Calculated properties

formula & space group & case & method & remark & ⁸⁹Y isotropic hyperfine coupling constant [MHz] & Y-89 axial HFCC b (A∥ = a_iso + 2b) [MHz] \\
\hline
cubic Y2O3 & Ia-3 & Zn on Y's site, charge +2, spin 3/2, on the Y site with 6 O at a mean 2.28 Å, about C3 symmetry, nucleus: Y with 6 O at 2.22 to 2.33 Å, 2.3 Å from the atom with the most spin, mean of 3 alike & PBEsol on HSE06 geometries & a lower, rearranged state exists; the ground state is unsure; the isotropic part lacks core polarization & 1.98 & -0.21 \\
wurtzite AlN & - & complex of a nitrogen vacancy and yttrium replacing aluminum, charge 0, spin 1/2, about Cs symmetry, nucleus: Y with 4 N at 2.16 to 2.85 Å, part of the defect and with the most spin & r2SCAN on HSE06 geometries & hardly checked against measurements for such a metal; the orbital term is left out, and may be large; the isotropic part lacks core polarization & -9.22 & -6.31 \\